DFT results

tetragonal MnZnSi in P4/nmm by hybrid DFT (HSE06) (remark: not the ground state; doubtful: the cell isn't fully relaxed) → mean atomic volume 15.7 A^3/atom
tetragonal MnFe7N2 in I4/mmm by PBEsol+DMFT → largest long-lived d-shell local moment in the paramagnetic state 2.900 μ_B, max. instantaneous d moment 3.254 μ_B